Simulation summary

| Compound | Symmetry | experiment | Theory | Result |
|---|---|---|---|---|
| defect chalcopyrite CdGa2S4 | I-4, tetragonal | density = 3.97 g/cm³ (tetragonal chalcopyrite type, directly measured) | DFT (r2SCAN) | density 3.95 g/cm³; energy above competing phases -30 meV/atom; cohesive energy 3.50 eV/atom |
| Y3Cu4Ge4 | Immm | - | DFT (r2SCAN) | density 7.00 g/cm³; cohesive energy 4.65 eV/atom; states at Fermi level 0.20 per eV per atom |
| K2Si4O9 | C2, monoclinic | K2Si4O9 (phase not stated): density = 2.335 g/cm³ | r2SCAN+rVV10 | density 2.36 g/cm³; energy above competing phases 47 meV/atom; cohesive energy 5.98 eV/atom |
| K2Li6Pd | R-3m, rhombohedral | - | r2SCAN+rVV10 | density 1.44 g/cm³; cohesive energy 1.82 eV/atom; states at Fermi level 0.37 per eV per atom |
| RbTa(BO3)2 | R-3m | - | DFT (r2SCAN) | density 4.85 g/cm³; energy above competing phases 11 meV/atom; cohesive energy 6.58 eV/atom |
| TaON | Pnma, orthorhombic | - | DFT (r2SCAN) | density 12.35 g/cm³; energy above competing phases 260 meV/atom; cohesive energy 7.12 eV/atom |
| spinel MgSc2S4 | - | - | r2SCAN+rVV10 | density 2.68 g/cm³; energy above competing phases -6 meV/atom; cohesive energy 5.29 eV/atom |
| SrAlO(BO3) | Pccn, orthorhombic | - | DFT (r2SCAN) | density 3.42 g/cm³; energy above competing phases 69 meV/atom; cohesive energy 6.34 eV/atom |
| Ca6GaSbO2 | Fm-3m, cubic | - | DFT (r2SCAN) | density 3.54 g/cm³; energy above competing phases -7 meV/atom; cohesive energy 4.11 eV/atom; states at Fermi level 0.02 per eV per atom |
| Lu2Pt2O7 | Fd-3m, cubic | - | DFT (r2SCAN) | density 11.04 g/cm³; energy above competing phases -129 meV/atom; cohesive energy 5.85 eV/atom |
| NaYPo2 | P-3m1, trigonal | - | r2SCAN+rVV10 | density 6.53 g/cm³; energy above competing phases 10 meV/atom; cohesive energy 3.87 eV/atom |
| LiTl3Cl6 | R-3, rhombohedral | - | r2SCAN+rVV10 | density 5.39 g/cm³; energy above competing phases 9 meV/atom; cohesive energy 2.96 eV/atom |